DFT results

Compound & Symmetry & Method & Remark & Compression modulus [GPa] \\
\hline
Zr₄O₄Te₃S & #107 & MACE-MPA-0+D3(BJ) (machine-learned potential) & doubtful: it relaxed to a cell whose proportions differ from the given one's by over 8% & 88 \\
Nb₂Co₅Ir & #139 & PET-OMat-S (machine-learned potential) & - & 222 \\
Ru₂CoAl₂ & #139 & DFT-PBEsol & - & 200 \\
K2LiAlH6 & Fm-3m & DFT-PBEsol & - & 32 \\
Hf₂ZrTiGe₄O₁₆ & #25 & SevenNet-0 (machine-learned potential) & - & 189 \\
Y₂Ni₂AlGa₃ & #8 & DFT-r2SCAN & - & 99 \\
Mg₄La₂PtPd & #38 & SevenNet-0 (machine-learned potential) & - & 57 \\
Au₅CuBi₄ & #79 & DFT-PBEsol & - & 95 \\
SrScAs & #139 & MACE-MPA-0 (machine-learned potential) & - & 32 \\
MgZr₃Co₂ & #123 & EAM (force field) & - & 113 \\
TiTaNbIr & F-43m & DFT-PBEsol & - & 228 \\
Cu₂HfS₃ & #12 & DFT-PBEsol & - & 62 \\